First-principles data

| Crystal | Space group | System | Theory | Remark | Result | observed |
|---|---|---|---|---|---|---|
| Cu4CrSe5 | P-3m1 | - | r²SCAN+rVV10 | - | volume 20 Å³/atom | - |
| monoclinic Sc₂Te₂Se | C2/m | - | r²SCAN+rVV10 | - | volume 28 Å³/atom | - |
| Pb2TiO5 | Ima2 | - | r2SCAN meta-GGA | - | energy of formation -1.9 eV/atom | - |
| cristobalite-type BPO4 | I-4 | - | diffusion Monte Carlo on cohesion (with LDA's fixed nodes) | - | cohesive energy by diffusion Monte Carlo 5.95 eV per atom | - |
| orthorhombic lithium lanthanum germanide Li₂La₂Ge₃ (011) | Cmcm | - | r2SCAN meta-GGA | - | surface energy 1.0 J/m2 | - |
| cubic Mn₂VGa intermetallic | Fm-3m | - | r2SCAN meta-GGA | - | net moment 1.1 μB/atom | saturation moment per atom = 0.47 μB (L21, at 4.2 or 5 K) |
| BiScIrO6 | P-6c2 | - | r²SCAN+rVV10 | - | volume 13 Å³/atom | - |
| Mg5In3N4 | P-3m1 | no spin | r2SCAN meta-GGA | - | density 4.67 g/cm³; cohesive energy 3.42 eV/atom; states at Fermi level 0.115 per eV per atom | - |
| monoclinic strontium triarsenide (SrAs₃) | C2/m | - | r²SCAN with spin-orbit coupling | - | inversion energy by r2SCAN (negative if inverted) -0.44 eV | - |
| Li2SrF4 | I-4 | - | HSE06 hybrid DFT | - | computed least direct gap 9.45 eV | - |
| cubic titanium tantalum carbide Ti₇TaC₈ | Fm-3m | - | r2SCAN meta-GGA | - | bulk modulus 273 GPa | - |
| monoclinic barium strontium copper sulfide BaSrCu₂S₃ | P2₁/m | - | the learned potential PET-MAD, at its own relaxed structure and not DFT's | - | volume in a learned potential, at its own relaxed structure 23.30 Å³ per atom; formation energy in a learned potential, at its own relaxed structures -1.451 eV per atom; energy above rivals in a learned potential, at its own relaxed structures 72 meV per atom | - |
| trigonal lithium calcium copper sulfide LiCaCuS₂ | P3m1 | - | r²SCANh | - | energy of formation -1.5 eV/atom | - |
| monoclinic yttrium copper oxide YCu₃O₃ | P2/c | - | HSE06 hybrid DFT | - | computed least direct gap 1.67 eV; density 5.53 g/cm³ | - |
| trigonal In₃C₂F | P3 | - | r2SCAN meta-GGA | - | energy of formation -0.6 eV/atom | - |
| orthorhombic scandium tantalum germanide ScTa₆Ge | Pmma | - | r2SCAN meta-GGA | - | energy of formation -0.2 eV/atom | - |
| orthorhombic hafnium zinc silicide HfZnSi₂ | Pmma | - | r2SCAN meta-GGA | - | volume 16 Å³/atom | - |
| monoclinic strontium magnesium sulfide Sr₂Mg₃S₅ | C2/m | - | r2SCAN meta-GGA | - | volume 22 Å³/atom | - |
| orthorhombic HoNiPb₅ intermetallic | Pmma | - | r2SCAN meta-GGA | - | volume 27 Å³/atom | - |
| monoclinic cobalt indium fluoride CoInF₇ | Cm | - | r²SCAN+U+rVV10 | - | net moment 0.0 μB/atom | - |
| tetragonal calcium copper cobalt oxide Ca₂Cu₅CoO₈ | P-4m2 | - | r²SCAN+U | - | gain of the lowest order found, collinear or not, over the try's own 0.0 meV per magnetic atom; gain of a non-collinear order with the crystal held 0.0 meV per magnetic atom; gain of a non-collinear order over the lowest collinear one 0.0 meV per magnetic atom; gain of a non-coplanar order over the lowest flat or collinear one 0.0 meV per magnetic atom; lead of the lowest order, collinear or not, over parallel spins 76 meV per magnetic atom; magnetisation with spins free to turn 0.00 T | - |
| orthorhombic Mn₁₁IrPd₆ intermetallic | Pmm2 | - | r2SCAN meta-GGA | the magnetic order is undecided | net moment 0.2 μB/atom | - |
| rhombohedral titanium carbide Ti₃C | R-3 | - | r2SCAN meta-GGA | - | volume 15 Å³/atom | - |
| trigonal manganese ruthenium gallium antimonide Mn₃RuGaSb₅ | P3m1 | - | r²SCAN+rVV10 | - | volume 22 Å³/atom | - |
| orthorhombic NiSi₂S₅ | I2₁2₁2₁ | - | r²SCAN+rVV10 | - | volume 20 Å³/atom | - |
| monoclinic platinum fluoride Pt₂F₇ | C2/c | - | r²SCAN+rVV10 | - | net moment 0.0 μB/atom | - |
| BaSrZrO4 | Pmmn | - | r2SCAN meta-GGA | - | energy of formation -3.4 eV/atom | - |
| tetragonal rubidium silver iron fluoride RbAgFeF₆ | I-4m2 | - | r²SCAN+U | - | density 4.15 g/cm³; energy above competing phases 29 meV/atom | - |
| orthorhombic ScB₂C₂ | Pbam | - | r2SCAN meta-GGA | - | energy of formation -0.5 eV/atom | - |
| monoclinic tin tantalum oxide Sn₂TaO₆ | C2/c | - | r²SCAN+rVV10 | - | volume 12 Å³/atom | - |
| Sr2CrTcO6 | R-3 | - | r²SCAN+U | - | bulk modulus 183 GPa | - |
| orthorhombic silicon ditelluride (SiTe₂) | Cmmm | NM calculation | r²SCAN+rVV10 | - | volume 33 Å³/atom | - |